First-principles data

We ran HSE06 hybrid DFT on wurtzite-type AlN with strontium substituted on 8.33% and silicon on 8.33% of the cation sites (cell and ions relaxed to zero stress, single Al40Sr4Si4N48 SQS cell) (remark: the same calculation in r2SCAN+rVV10 missed its lab check) and found that its thickness coupling coefficient kt² is 4.8 %.

We ran HSE06 hybrid DFT on wurtzite InN [P63mc] and found that its In self-force constant along the softest principal axis is 14.2 eV/Å², its on-site force constant of In along the intermediate principal axis is 15.1 eV/Å² and its on-site spring constant k_max of indium in the direction of greatest stiffness is 15.1 eV/Å².

We ran B3LYP-D4/C-PCM on the second intermediate in the aqueous oxidation of the Ge-Si bond of Ge(SiH3)2F-SiH3 (a cluster model of SiGe) by HO2⁻ (3 further explicit waters, etchant at 1 mol/L, multistep oxidation; at this point: with the bond broken and nothing in its place) and found that its r(Ge–Si_leaving) is 4.399 Å.

When an interface-adjacent O vacancy in the SiO2/4H-SiC(11-20) heterostructure (z = 4.4 Å into a-SiO2 (z = 0 at interface 1), bonding neighbors: 2 Si) is calculated with HISS (remark: one site in one model; shallow levels aren't counted), the charge state of lowest formation energy for EF from Ev to Ec of 4H-SiC is 0.00 e.

We ran ωB97X-D3(BJ) on gaseous Si(OH)2 (name: dihydroxosilicon) and found that its ZPE correction is 0.771 eV, its smallest harmonic wavenumber is 331 cm^-1 and its highest harmonic vibrational frequency is 3901 cm^-1.

We ran RPBE//rev-vdW-DF2 on cleavage of Ni(CH2CHCH2)2* into Ni(CH2CHCH2)* and CH2CHCH2* on δ-Ni2Si(100) terminated by Ni (axis convention b < a < c) and found that its activation energy from the adsorbed reactant is 0.13 eV and its Ea,app (from the gas-phase reactant) is -1.05 eV.

When one Ba atom dissolved in the fluorosilicate dielectric (SiOF) with 7% F (total cell charge +1, mean over cells of the lowest-energy site) is calculated with r2SCAN meta-GGA (remark: this method missed its lab check; the glass is a bond-switching model), the shortest interatomic distance from Ba is 2.76 Å.

When GaEt3 adsorbed on Si(100)-(2×1), with one F on each dimer atom (molecularly adsorbed at 0.85 per nm²) is calculated with rev-vdW-DF2//r2SCAN+rVV10 (remark: not checked against measurements; at best metastable, as a reacted form is lower in r2SCAN+rVV10), the binding energy to the surface (negative if bound) is -0.49 eV.

When gaseous Si(OMe)3(OCH2CF3) is calculated with PBE0-D3(BJ), the μ is 2.37 D, the E_HOMO is -8.39 eV, the theoretical HOMO-LUMO energy gap is 8.18 eV, the ZPE is 467.1 kJ mol⁻¹, the S°_298 is 550 J/(mol K) and the harmonic IR peak position of the most intense band is 1153 cm^-1.

We ran LAK on r2SCAN geometries on a Ga atom (bonded to 5 O; 2.68 Å from the defect) at an O vacancy (charge +2; the missing O was bonded to 2 Ga and 1 Zn; nearest metals Zn at 2.3 Å, Ga at 2.5 Å, Ga at 2.7 Å, In at 3.3 Å and Ga at 3.8 Å) in amorphous InGaZnO4 of low density (5.24 g/cm³) (remark: such values missed their lab check; a learned potential made the glass; includes a lasting rearrangement of the glass) and found that its gallium-71 quadrupolar coupling C_Q is 25.0 MHz.

When CH2N* → HCN* + H* on C49 TiSi2(021) (Si-terminated, a < c < b setting) is calculated with RPBE//rev-vdW-DF2, the activation energy from the adsorbed reactant is 0.91 eV.

When oxygen incorporated on the selenium sublattice (OSe) in 2H-WSe2 (2H polytype, at the measured lattice, charge 0, C3v symmetry, local vibrational mode: the 3rd highest of 3, mostly of atoms other than the defect's O, in a phonon gap) is calculated with RPBE (remark: its lab check passed, but had no case like this), the harmonic vibrational wavenumber is 152 cm^-1.

When the tin–hydrogen complex (Sn_Si–H_i) in alpha-quartz SiO2 (spin-1/2 center with charge 0 and roughly C1 symmetry) is calculated with DD-PBE0 on HSE06 geometries, the summed spin population Σρ(H) is 0.00 electrons, the summed spin population Σρ(O) is 0.48 electrons, the summed spin population Σρ(Si) is 0.01 electrons and the summed spin population Σρ(Sn) is 0.51 electrons.

When an O atom (bonded to 4 In; 3.13 Å from the defect) (the higher in coupling of 2 such) at an O vacancy holding two H (charge 0; as two H on metals; the missing O was bonded to 4 In; nearest metals In at 1.8 Å, In at 2.4 Å, In at 2.5 Å, In at 3.1 Å and In at 3.7 Å) in amorphous-phase In2O3 is calculated with LAK on r2SCAN geometries (remark: such values missed their lab check; a learned potential made the glass), the nuclear quadrupole coupling constant C_Q of ¹⁷O is 1.84 MHz.

We ran ωB97M-V//ωB97X-D3(BJ) on e + GaH3(THF) → GaH2(THF) + H⁻ (dissociative attachment, gas phase) (thf: tetrahydrofuran) (remark: not checked against measurements) and found that its thermodynamic energy threshold E_thr at 0 K is 2.77 eV.

When the aqueous cleavage of the Si-Ge bond of SiH(GeH3)F-GeH3 (a cluster model of SiGe) by HF (3 further explicit waters, etchant at 1 mol/L, associative path) is calculated with LC-ωPBE-D3(BJ)/SMD//B3LYP-D4 (remark: this method missed its lab check), the G(product complex) − G(separated reactants) at 25 °C is -58.4 kJ mol⁻¹.